ScHfRu2 [P4/mmm], (110) surface, 9.1 Å film; PET-OMAD-S (machine-learned potential); surface energy: 2.27 J/m2
HfWN2 [P-6m2], O substituting for N, 1 in 18; rev-vdW-DF2; density of states within about 0.4 eV of the Fermi level: 0.242 states/eV per atom